Calculated properties

## electron-induced loss of a singly charged chlorine cation from gas-phase GeCl$_3$(OH) leaving neutral GeCl$_2$(OH) and 2 free electrons
ωB97M-V//ωB97X-D3(BJ) results
remark: not checked against measurements
thermochemical threshold at 0 K: 16.85 eV